intermetallic NbCoPb (#216) (+3% biaxial strain in the (110) plane) was studied in PET-OMAD-S (machine-learned potential), where its lowest optical phonon frequency at Γ (imaginary shown as negative) equals 158.7 cm-1.
Within GFN1-xTB (tight binding), ordered Si0.25Ge0.75 (#187) (+2% uniaxial strain along [1-100], other dimensions held) is found to have a lowest optical phonon frequency at Γ (imaginary shown as negative) of 45.03 cm-1.
Within SevenNet-0 (machine-learned potential), ordered Ta1.5Nb0.5S5 (#25) is found to have a lowest optical phonon frequency at Γ (imaginary shown as negative) of -97.06 cm-1.
Within BLYP, Cd3ZnN (cadmium zinc nitride) (#221) is found to have a lowest optical phonon frequency at Γ (imaginary shown as negative) of -27.77 cm-1.